Simulation summary

r2SCAN meta-GGA run on ScAl(BO3)2 (space group R-3), temperature: 300, grain: 20 finished: lattice thermal conductivity in its best direction at 300 K by the Boltzmann equation in r2SCAN = 21.88 W/(m K), mean lattice thermal conductivity with one isotope of each element at 300 K by the Boltzmann equation in r2SCAN = 21.21 W/(m K), share of the heat-carrying phonons' scattering that is by four-phonon collisions at 300 K by the Boltzmann equation in r2SCAN = 3.0 %, free path beyond which half of the heat is carried at 300 K by the Boltzmann equation in r2SCAN = 42.7 nm, lattice thermal conductivity along a at 300 K by the Boltzmann equation in r2SCAN = 21.88 W/(m K), lattice thermal conductivity along b at 300 K by the Boltzmann equation in r2SCAN = 21.88 W/(m K)
r2SCAN meta-GGA run on AlIrO6Te (space group P42nm), temperature: 300 finished: lattice thermal conductivity in its best direction at 300 K by the Boltzmann equation in r2SCAN = 33.82 W/(m K), mean lattice thermal conductivity with one isotope of each element at 300 K by the Boltzmann equation in r2SCAN = 30.49 W/(m K), share of the heat-carrying phonons' scattering that is by four-phonon collisions at 300 K by the Boltzmann equation in r2SCAN = 3.2 %, free path beyond which half of the heat is carried at 300 K by the Boltzmann equation in r2SCAN = 105.1 nm, lattice thermal conductivity along a at 300 K by the Boltzmann equation in r2SCAN = 27.97 W/(m K), lattice thermal conductivity along b at 300 K by the Boltzmann equation in r2SCAN = 27.97 W/(m K)
r2SCAN meta-GGA run on Cs2PbSi (space group P-42c), temperature: 300 finished: lattice thermal conductivity in its best direction at 300 K by the Boltzmann equation in r2SCAN = 0.21 W/(m K), mean lattice thermal conductivity with one isotope of each element at 300 K by the Boltzmann equation in r2SCAN = 0.20 W/(m K), share of the heat-carrying phonons' scattering that is by four-phonon collisions at 300 K by the Boltzmann equation in r2SCAN = 9.3 %, free path beyond which half of the heat is carried at 300 K by the Boltzmann equation in r2SCAN = 19.7 nm, lattice thermal conductivity along a at 300 K by the Boltzmann equation in r2SCAN = 0.19 W/(m K), lattice thermal conductivity along b at 300 K by the Boltzmann equation in r2SCAN = 0.19 W/(m K)
r2SCAN meta-GGA run on BeN4Si2Zn (space group I-4), temperature: 300, grain: 20 finished: lattice thermal conductivity in its best direction at 300 K by the Boltzmann equation in r2SCAN = 59.97 W/(m K), mean lattice thermal conductivity with one isotope of each element at 300 K by the Boltzmann equation in r2SCAN = 58.46 W/(m K), share of the heat-carrying phonons' scattering that is by four-phonon collisions at 300 K by the Boltzmann equation in r2SCAN = 2.0 %, free path beyond which half of the heat is carried at 300 K by the Boltzmann equation in r2SCAN = 223.8 nm, lattice thermal conductivity along a at 300 K by the Boltzmann equation in r2SCAN = 49.81 W/(m K), lattice thermal conductivity along b at 300 K by the Boltzmann equation in r2SCAN = 49.81 W/(m K)
r2SCAN meta-GGA run on Cs2CuTe4TlV (space group P212121), temperature: 300 (remark: without scattering by spins) finished: lattice thermal conductivity in its best direction at 300 K by the Boltzmann equation in r2SCAN = 0.35 W/(m K), mean lattice thermal conductivity with one isotope of each element at 300 K by the Boltzmann equation in r2SCAN = 0.25 W/(m K), lattice thermal conductivity along a at 300 K by the Boltzmann equation in r2SCAN = 0.19 W/(m K), lattice thermal conductivity along b at 300 K by the Boltzmann equation in r2SCAN = 0.35 W/(m K), lattice thermal conductivity along c at 300 K by the Boltzmann equation in r2SCAN = 0.21 W/(m K)
r2SCAN meta-GGA run on Ag2CdGeS4 (space group I-42m), temperature: 300 finished: lattice thermal conductivity in its best direction at 300 K by the Boltzmann equation in r2SCAN = 0.66 W/(m K), mean lattice thermal conductivity with one isotope of each element at 300 K by the Boltzmann equation in r2SCAN = 0.60 W/(m K), share of the heat-carrying phonons' scattering that is by four-phonon collisions at 300 K by the Boltzmann equation in r2SCAN = 36.5 %, free path beyond which half of the heat is carried at 300 K by the Boltzmann equation in r2SCAN = 5.7 nm, lattice thermal conductivity along a at 300 K by the Boltzmann equation in r2SCAN = 0.66 W/(m K), lattice thermal conductivity along b at 300 K by the Boltzmann equation in r2SCAN = 0.66 W/(m K)
r²SCAN+rVV10 run on Ag3Cd3Ga11Te20 (space group R3) finished: lattice thermal conductivity in its best direction at 300 K by the Boltzmann equation in r2SCAN = 1.00 W/(m K)
r²SCAN+rVV10 run on Al3AsSe3 (space group R3m), temperature: 300 finished: lattice thermal conductivity in its best direction at 300 K by the Boltzmann equation in r2SCAN = 16.26 W/(m K), mean lattice thermal conductivity with one isotope of each element at 300 K by the Boltzmann equation in r2SCAN = 15.70 W/(m K), share of the heat-carrying phonons' scattering that is by four-phonon collisions at 300 K by the Boltzmann equation in r2SCAN = 5.7 %, free path beyond which half of the heat is carried at 300 K by the Boltzmann equation in r2SCAN = 105.1 nm, lattice thermal conductivity along a at 300 K by the Boltzmann equation in r2SCAN = 14.26 W/(m K), lattice thermal conductivity along b at 300 K by the Boltzmann equation in r2SCAN = 14.26 W/(m K)